Computed values

With DFT-HSE06, we obtain for neutral Cu at an interstitial site in hexagonal LaPO4 in P6_222, #180 (36-atom cell) a maximum host-atom displacement of 0.370 Å.

With PET-OMat-S (machine-learned potential), we obtain for tetragonal La2Co3CuAs4 in P-4m2, #115 a heat of formation of -0.7 eV/atom.

With optB88-vdW, we obtain for a neutral Sb self-interstitial in cubic Ba4Sb3 in I-43d, #220 (28-atom cell, Ba-rich) (remark: doubtful: it includes the strain energy of another functional's geometry) an E_form of 2.7 eV.

With DFT-HSE06, we obtain for Na substituting for Rb in RbTlIn2Cl4 in P2/m (1 in 4) a substitution energy of 0.3 eV.